At the r2SCAN+rVV10 on rev-vdW-DF2 geometries level, an ordered monolayer of the thiol C18H38S (R-SH → RS* + H*, R = octadecyl, H* on a surface anion) on clean monoclinic ZrO2(-111) (remark: not checked against measurements; a small difference, which magnifies errors; at one density or more, protons moved, so the layer isn't quite the equation's product) shows a reaction energy per added molecule (on going from 2.25 to 4.51 per nm², negative if favourable) of -2.3 eV.
At the rev-vdW-DF2 level, the surface reaction CpAl(CH3CH(CH2)CH3)2(ads) → Al(CH3CH(CH2)CH3)2(ads) + Cp(ads) on Al/Ni-terminated NiAl(110) (remark: this method missed its lab check; no saddle, as the path falls straight to the products; the top lies below the separated reactants or products) shows an energy of the proposed path's top above the adsorbed reactant of -0.07 eV and an energy of the proposed path's top relative to the gas-phase reactant of -1.21 eV.
At the TASK on r2SCAN geometries level, B-doped 3C-SiC (F-43m) with 3.12% of the Si sites substituted (1.5×10²¹ cm⁻³) (regularly spaced neutral dopants, constrained to the pristine r2SCAN cell, no SO coupling) (remark: not checked against measurements) shows a Fermi level below the valence band edge of 0.165 eV and a Fermi level below the conduction band edge of 2.132 eV.
At the HSE06//r2SCAN+rVV10 level, the removal of one surface atom as AlF3(g) on HF/α-Al2O3(0001) adsorption system (5.1 molecules nm⁻², initially clean surface) (1.37 nm² slab cell) (remark: not checked against measurements; a rebuilt layer, which a real surface needn't reach; an upper bound) shows a removal energy (at the easiest site found, with any ligands taken from the surface) of 4.97 eV.
According to LC-ωPBE-D3(BJ)/SMD//B3LYP-D4 with no outer waters, the aqueous conversion of [Sn(C2H8N2)(H2O)2]²⁺ (distorted seesaw, singlet, ligand bound by 2 amine N) to [Sn(C2H9N2)(OH)(H2O)3]²⁺ (square pyramidal, singlet, ligand bound by 1 amine N, protonated at amine N) (balanced by liquid water; ligand, in any protonation state: ethylenediamine) (remark: not checked against measurements) has a standard Gibbs energy change at 25 °C of 26.1 kJ/mol.
At the LAK on r2SCAN geometries level, a Ga atom (bonded to 4 O; 3.99 Å from the defect) at interstitial H (charge +1; as a hydroxyl; nearest metals Ga at 2.3 Å, Ga at 2.3 Å, Ga at 2.8 Å, Ga at 2.8 Å and Ga at 3.2 Å) in Ga2O3 in the amorphous state (remark: such values missed their lab check; a learned potential made the glass) shows a quadrupole coupling C_Q of ⁷¹Ga of 15.6 MHz.
At the PBE0-D3(BJ)/SMD//B3LYP-D4 level, the Si-N bond-breaking reaction in wet etching of silicon nitride by aqueous F⁻ (cluster model Si(OH)3-NHSiH3) (associative pathway, 3 additional explicit waters, etchant concentration 1 mol/L) (remark: this method missed its lab check; the change with temperature is unreliable; ωB97M-V's Si-N barriers are far below those from measured etch rates) shows a log10 of the Eyring rate per bond in s⁻¹ (80 °C, 1 mol/L of etchant) of 2.0.
At the r2SCAN+rVV10//rev-vdW-DF2 level, a (103)-oriented surface of NbAl3 (niobium trialuminide) [No. 139] (outer planes as cut: Al/Nb/Al/Al at depths of 0.0/0.6/1.2/1.7 Å, axes: 3.8 × 3.8 × 8.6 Å) (remark: not checked against measurements) shows a work function of 4.5 eV.
According to DD-PBE0 on r2SCAN geometries, aluminum interstitial in amorphous ZrO2 (q = +3, cell-to-cell mean) (remark: not checked against measurements; a learned potential made the glass; a lower path may be missing) has a barrier to migrate 10 Å from its lowest site of 3.63 eV.
According to harmonic transition-state theory on optB88-vdW//rev-vdW-DF2, the reaction CH3CO* → CH3* + CO* on Ni(111) (remark: the same calculation in rev-vdW-DF2 missed its lab check on barriers) has a log10 of the forward rate constant in s⁻¹ (200 °C) of 3.1, a log10 of the forward rate constant in s⁻¹ (300 °C) of 4.9, a log10 of the forward rate constant in s⁻¹ (400 °C) of 6.2 and a log10 of the backward rate constant in s⁻¹ (300 °C, per site at unit coverages) of -1.3.
At the HSE06 hybrid DFT level, polar orthorhombic HfO2 (space group Pca2_1) with 12.5% of the cations replaced by Y and 12.5% by Ta (zero stress, one Hf24Y4Ta4O64 special quasirandom structure (SQS)) (remark: not checked against measurements) shows a calculated band gap (counting any defect levels) of 5.3 eV.
At the r2SCAN+rVV10 level, the reaction C4H10O3P* + H2O → BuPO3H2 + OH* at a full inhibitor layer of butylphosphonic acid (bound by BuPO3H2 + OH* → PC4H10O3* + H2O; 3.3 per nm²) on amorphous HfO2 surface with an OH density of 6.7 nm⁻² (in-plane cell area 1.19 nm²) (remark: one patch of a glass that a learned potential made; the saddle may be that of another motion) shows a H-O distance at the transition state (a bond that the reaction forms) of 0.98 Å, a O-Hf distance at the transition state (a bond that the reaction forms) of 1.98 Å, a O-H distance at the transition state (a bond that the reaction breaks) of 2.80 Å, a O-Hf distance at the transition state (a bond that the reaction breaks, shorter of two) of 2.42 Å, a O-Hf distance at the transition state (a bond that the reaction breaks, longer of two) of 3.73 Å and a lower bound on the transition state's imaginary frequency of 388 cm-1.
According to PBEsol + Boltzmann transport with a constant mean free path, Hf3Sb [No. 82] (crystal structure from r2SCAN) (remark: not checked against measurements) has a transverse orbital magnetoresistance Δρ/ρ (averaged over three axes, with field times mean free path at 100 T nm) of 2.7 %, a transverse orbital magnetoresistance Δρ/ρ (averaged over three axes, with field times mean free path at 1000 T nm) of 76 %, a longitudinal orbital magnetoresistance Δρ/ρ (averaged over three axes, with field times mean free path at 100 T nm) of 1.2 % and a longitudinal orbital magnetoresistance Δρ/ρ (averaged over three axes, with field times mean free path at 1000 T nm) of 23 %.
At the r2SCAN on HSE06 geometries level, a native gallium interstitial (Ga_i) in α-gallium nitride (charge +2, spin 1/2, about C3v symmetry, nucleus: N with 4 Ga at 1.95 to 1.97 Å, 2.73 Å from the atom with the most spin, mean of 3 alike) (remark: in a test radical the isotropic part was over 25% off the all-electron value) shows an isotropic ¹⁴N hyperfine coupling a of 35.3 MHz and an axial ¹⁴N hyperfine coupling b (A∥ = a + 2b) of 3.89 MHz.
According to r2SCAN ΔSCF, an In atom (neighbours O at 2.10, 2.21, 2.22 and 2.28 Å; H at 1.77 Å; nearest metal Ga at 3.29 Å; 1.77 Å from the defect) at interstitial H (charge -1; as H on metal; nearest metals In at 1.8 Å, Ga at 2.7 Å, In at 2.8 Å, Ga at 2.9 Å and Ga at 3.1 Å) in a-InGaO (In:Ga = 1:1) (remark: not checked against measurements; a learned potential made the glass; usually not the lowest form at this charge; without the cell's charged background, about 0.2 eV higher per unit of positive charge) has a core-level In 3d binding-energy shift (relative to its element's mean in the defect-free film) of -0.29 eV.
According to optB88-vdW//rev-vdW-DF2, the reaction MoBr2* → MoBr* + Br* on Mo/N-terminated β-Mo2N(001) (remark: this method puts whole depositions too far uphill) has a reaction energy (each species adsorbed separately) of 0.15 eV.
According to r2SCAN+rVV10, one Cr atom adsorbed on 4% biaxially tensile-strained free-standing pristine monolayer h-BN (as-landed position, N_sheet = 72 with PBC) has a highest filled level relative to the vacuum (on the atom's side) of -3.71 eV and a lowest empty level relative to the vacuum (on the atom's side) of -1.67 eV.
At the scalar-relativistic r2SCAN level, an isolated B⁰–Os⁰ atom pair (lowest-energy state found, μ > 0 for Os(δ+) polarity) shows a dipole moment (1.1 Å apart) of 1.79 D, a dipole moment (1.2 Å apart) of 2.24 D, a dipole moment (1.3 Å apart) of 2.51 D, a dipole moment (1.4 Å apart) of 2.62 D and a dipole moment (1.5 Å apart) of 2.18 D.
According to ωB97M-V//ωB97X-D3(BJ), gaseous PEt3 (name: triethylphosphine) has a P 3p share of the orbital emptied by vertical ionization of 65 %, a P 3s share of the orbital emptied by vertical ionization of 12 %, a H 1s share of the orbital emptied by vertical ionization of 11 %, a C 2p share of the orbital emptied by vertical ionization of 10 % and a root-mean-square radius of the orbital emptied by vertical ionization of 1.7 Å.
At the rev-vdW-DF2//r2SCAN+rVV10 level, the reaction [CH3S]* + Ru(tmm)(CO)3 → [CH3S]Ru(tmm)(CO)2* + CO (Ru(tmm)(CO)3 = tricarbonyl(trimethylenemethane)ruthenium) at a full inhibitor layer of methanethiol (bound by MeSH → CH3S* + ½ H2; 6.2 per nm²) on clean (100) surface of TiN (in-plane cell area 1.78 nm²) (remark: not checked against measurements; its electronic state is in doubt) shows a reaction energy (from the separated reactants to the adsorbed products) of 1.18 eV.
At the DD-PBE0 level, Cl interstitial in amorphous In-Ga-Zn-O (In:Ga:Zn = 1:1:4) (three-coordinate chloride site when q = -1, r(Zn–Cl) = 2.39, 2.46 and 2.66 Å, E_C − E_F = 0, ½Cl2 reference state) (remark: a learned potential made the glass; not checked against measurements; one site in one model) shows a formation energy (charge -1) of -1.24 eV.
At the LAK ΔSCF on r2SCAN geometries level, an O atom (of a hydroxyl; neighbours Zn at 1.98 Å (which has 3 O), In at 2.21 Å (6 O), In at 2.23 Å (6 O); H at 1.015 Å; 1.01 Å from the defect) at an O vacancy holding two H (charge +2; as one H on metal and a hydroxyl; the missing O was bonded to 1 In, 1 Ga and 1 Zn; nearest metals Zn at 1.7 Å, Ga at 2.0 Å, In at 2.8 Å, Zn at 3.3 Å and Zn at 3.3 Å) in a-InGaZnO (In:Ga:Zn = 5:1:6) (remark: a learned potential made the glass; without the cell's charged background, about 0.2 eV higher per unit of positive charge) shows a core-level O 1s binding-energy shift (relative to its element's mean in the defect-free film) of 1.57 eV.
At the optB88-vdW//rev-vdW-DF2 level, the (110) surface of Al3Ta [I4/mmm] (outer planes as cut: AlTa/Al2/AlTa/Al2 at depths of 0.0/1.4/2.7/4.1 Å, axes: 3.8 × 3.8 × 8.6 Å) (remark: not checked against measurements) shows a surface energy (at mid-range chemical potentials) of 2.6 J/m².
At the r2SCAN+rVV10 level, polar orthorhombic (Pca21) HfO2 with Al on 6.25% of the cation sites and compensating vacancies on 1.56% of the O sites ((001) film at +1% biaxial strain, one quasi-random Hf30Al2O63 cell, single domain, axis 1 the long one and 3 along the polarization as counted from fluorite) (remark: not checked against measurements) shows a piezoelectric constant e33 of -1.49 C/m², a piezoelectric constant e31 of -2.12 C/m², a piezoelectric constant e32 of -1.48 C/m², a piezoelectric constant e15 of -0.40 C/m² and a piezoelectric constant e24 of 0.79 C/m².